{"compound": "Al vacancy near the interface of pseudomorphic Al0.25Ga0.75N on GaN(0001)", "system": "1.6 Å deep on the Al0.25Ga0.75N side of interface 1 with Ga-polar (0001) GaN, 4 N neighbours", "method": "HSE06 hybrid DFT", "remark": "one site in one model; this method missed its lab check", "vertical level above valence band of GaN (charge -1 to -2) [eV]": 2.38, "relaxation energy after the vertical transition (charge -1 to -2) [eV]": 0.60, "vertical level above valence band of GaN (charge -2 to -1) [eV]": 1.28, "relaxation energy after the vertical transition (charge -2 to -1) [eV]": 0.51, "mass-weighted displacement ΔQ between the charge states (-1/-2) [amu^½ Å]": 1.5}
{"compound": "indium zinc oxide (amorphous, 1 In per 2 Zn)", "system": "O atom (bonded to 3 In and 1 Zn; 3.62 Å from the defect) at an O vacancy (charge +2; the missing O was bonded to 2 In and 2 Zn; nearest metals Zn at 1.9 Å, In at 1.9 Å, Zn at 2.0 Å, In at 2.5 Å and Zn at 3.0 Å)", "method": "r2SCAN meta-GGA", "remark": "such values missed their lab check; a learned potential made the glass", "quadrupole coupling C_Q of ¹⁷O [MHz]": 2.73, "field-gradient asymmetry η": 0.80}
{"compound": "Si2Cl6 adsorbate on the Si-terminated (011) surface of PtSi (axis setting b < a < c) precovered with 17.7 Pt atoms per nm²", "system": "A = 1.58 nm²", "method": "r²SCAN+rVV10//rev-vdW-DF2", "remark": "the same calculation in rev-vdW-DF2 missed its lab check on clean surfaces", "adsorption energy (negative if bound) [eV]": -1.03}
{"compound": "reaction CHCHCCCHCHCC* + O* → CCHCCCHCHCC* + OH* on the Rh(100) surface", "method": "r²SCAN+rVV10//rev-vdW-DF2", "remark": "not checked against measurements", "reaction energy (each species adsorbed separately) [eV]": 0.05}